First-principles data

Compound & System & Theory & Remark & Result \\
\hline
BC adsorbate on Rh(111) & - & rev-vdW-DF2 & this method missed its lab check & formation energy (against BH3(g), CH4(g) and H2(g)) 0.39 eV \\
IrCl(CO) on CO-precovered Ir(111) (3.9 CO/nm²) & 1.03 nm² surface supercell & r2SCAN+rVV10//rev-vdW-DF2 & the same calculation in rev-vdW-DF2 missed its lab check on clean surfaces & formation energy (against Ir(s), CH4(g), H2O(g), HCl(g) and H2(g)) 1.20 eV; change in adsorption energy from the clean surface (positive if weaker) 0.34 eV \\
chain-C6 adsorbed on Si-terminated NbSi2(10-12) & chain-C6: a chain of bare carbon atoms & optB88-vdW//rev-vdW-DF2 & the same calculation in rev-vdW-DF2 missed its lab check & formation energy (against CH4(g) and H2(g)) 8.75 eV \\
O vacancy in the vicinity of the a-InGaZnO₄/a-SiO₂ interface (model no. 2) & 1.8 Å from interface 2 in a-SiO₂, coordinated by 1 In and 1 Si, EF at the a-InGaZnO₄ VBM, chemical potential referenced to O₂ molecules & r²SCAN & one site in one model; not converged with the cell's size; not checked against measurements & formation energy (charge +2) 0.74 eV \\
an O vacancy near the interface of HfO2 on Si(001) & 6.5 Å into the amorphous HfO2 from interface 1, the upper (001) face of Si against HfO2, at a site bonded to 3 Hf, Fermi level at the VBM of Si, against O2 molecules & r²SCAN & one site in one model; a lower structure may be missing; not checked against measurements & formation energy (charge +2) 4.45 eV \\
PH adspecies on the Si termination of CoSi₂(111) & - & RPBE//rev-vdW-DF2 & the same calculation in rev-vdW-DF2 missed its lab check & formation energy (against PH3(g) and H2(g)) -0.52 eV \\
CH₃C(CH)NC(CH₃)O adsorbate on Cu(111) & - & optB88-vdW//rev-vdW-DF2 & the same calculation in rev-vdW-DF2 missed its lab check & formation energy (against CH4(g), NH3(g), H2O(g) and H2(g)) 5.37 eV \\
CH2C(O)CHC(CH2)O adsorbed on Ni(111) & - & rev-vdW-DF2 & this method missed its lab check & formation energy (against CH4(g), H2O(g) and H2(g)) 5.24 eV \\
CHCHCO adsorbed on Ru(0001) & - & RPBE//rev-vdW-DF2 & the same calculation in rev-vdW-DF2 missed its lab check & formation energy (against CH4(g), H2O(g) and H2(g)) 4.14 eV \\
near-interfacial O_i defect in an a-Al₂O₃/a-InGaZnO₄ stack & z = 2.3 Å into a-InGaZnO₄ (z = 0 at interface 1), nearest bonded atoms 2 O at q = +2, 2 Ga and 1 Zn at q = -2, εF = ε_VBM of a-InGaZnO₄, μ set by molecular O₂ & HSE & one site in one model; not checked against measurements & formation energy (charge +1) -0.10 eV \\
molecular O₂ trapped interstitially in an amorphous In/Ga/Zn oxide, In:Ga:Zn = 3:1:2 & at a site beside a void where it rests at charge 0 as a triplet O2 molecule, with O bonded to In at 2.64 Å, and O bonded to In at 2.53 Å, In at 2.59 Å, Fermi level at the conduction band minimum, against O2 gas & DD-PBE0 & a learned potential made the glass; not checked against measurements, and a related check on crystals missed; without dispersion; one site in one model & formation energy (charge 0) 2.11 eV; formation energy (charge -1) 0.66 eV; formation energy (charge -2) -0.62 eV \\
adsorbed MoNBr on β-phase Mo₂N(001) with a mixed Mo–N termination & - & rev-vdW-DF2 & this method missed its lab check & formation energy (against Mo(s), HBr(g), NH3(g) and H2(g)) -1.37 eV \\
N-for-O substitution in amorphous In-Zn oxide with 5 In to every 1 Zn & at an O site originally bonded to Zn at 2.04 Å, In at 2.27 Å, In at 2.32 Å, In at 2.43 Å, In at 2.53 Å, Fermi level at the conduction band minimum, against ½N2 and ½O2 & r²SCAN & a learned potential made the glass; not checked against measurements, and a related check on crystals missed; a single hole may be bound too weakly; one site in one model & formation energy (charge 0) 4.46 eV \\
CH₃CH₂CH₂C(ads) on hex. MoSi₂(101̄1) (Si-term.) & - & r2SCAN+rVV10//rev-vdW-DF2 & the same calculation in rev-vdW-DF2 missed its lab check & formation energy (against CH4(g) and H2(g)) 3.11 eV \\
chlorine interstitial defect in amorphous In-Ga-Zn oxide of metal composition In:Ga:Zn = 3:2:1 & site where it relaxes to chloride at q = -1, with a Cl–Ga bond of 2.33 Å and a Cl–In bond of 2.79 Å, Fermi level at the CBM, referenced to ½Cl₂ & HSE & a learned potential made the glass; not checked against measurements; one site in one model & formation energy (charge -1) -1.08 eV \\
CH3CH2CH2C adsorbed on Si-terminated ZrSi2(021) (axes c < a < b) & - & rev-vdW-DF2 & this method missed its lab check & formation energy (against CH4(g) and H2(g)) 2.54 eV \\
molecular O₂ at an interstitial site in a-In-Ga-O (In:Ga atomic ratio 1:5) & adjacent to a void, where the charge 0 state is a triplet O₂ molecule with no metal bound to either O, Fermi energy at the conduction band edge, relative to gaseous O₂ & HISS & a learned potential made the glass; not checked against measurements, and a related check on crystals missed; without dispersion; one site in one model; includes a lasting rearrangement of the glass & formation energy (charge -1) -0.25 eV; formation energy (charge -2) -1.17 eV \\
Ti(CH₃)Cl₂ adspecies on the Al termination of Al₃Ti(110) & - & optB88-vdW//rev-vdW-DF2 & the same calculation in rev-vdW-DF2 missed its lab check & formation energy (against Ti(s), CH4(g), HCl(g) and H2(g)) -3.53 eV \\
interstitial O in amorphous In-Ga-Zn oxide (In:Ga:Zn = 1:1:2) & at a site where it rests at charge 0 as a peroxide ion, with O bonded to Ga at 2.13 Å, Zn at 2.16 Å, In at 2.22 Å, and O bonded to Ga at 1.91 Å, Zn at 2.10 Å, Zn at 2.11 Å, Fermi level at the conduction band minimum, against ½O2 & HSE & a learned potential made the glass; not checked against measurements, and a related check on crystals missed; a single hole may be bound too weakly; one site in one model & formation energy (charge -1) 0.61 eV \\
missing silicon atom near the interface of pseudomorphic Si₀.₇₅Ge₀.₂₅ on Si(001) & 4.8 Å into the Si0.75Ge0.25 from interface 1, at a site bonded to 4 Si, Fermi level at the VBM of Si0.75Ge0.25, against Si & HISS & one site in one model; a nearby site is lower; a lower state of another sort isn't counted; includes a wider rearrangement of the stack; not checked against measurements & formation energy (charge -1) 4.98 eV \\
SiClN(CH₃)₂ adsorbed on the Si-terminated TiSi(210) surface (b < c < a) & - & r2SCAN+rVV10//rev-vdW-DF2 & the same calculation in rev-vdW-DF2 missed its lab check & formation energy (against CH4(g), NH3(g), SiH4(g), HCl(g) and H2(g)) -0.45 eV \\
NH2NH adsorbed on Mo(110) & - & r2SCAN+rVV10//rev-vdW-DF2 & the same calculation in rev-vdW-DF2 missed its lab check & formation energy (against NH3(g) and H2(g)) -0.35 eV \\
CH₃N adsorbate on W(110) & - & RPBE//rev-vdW-DF2 & the same calculation in rev-vdW-DF2 missed its lab check & formation energy (against CH4(g), NH3(g) and H2(g)) -0.03 eV \\
CH adsorbed on the Si-precovered (13.7 nm⁻²), Co/Si-terminated (100) surface of CoSi & 1.17 nm² surface supercell & RPBE//rev-vdW-DF2 & the same calculation in rev-vdW-DF2 missed its lab check on clean surfaces & formation energy (against CH4(g) and H2(g)) 1.35 eV; change in adsorption energy from the clean surface (positive if weaker) -0.37 eV \\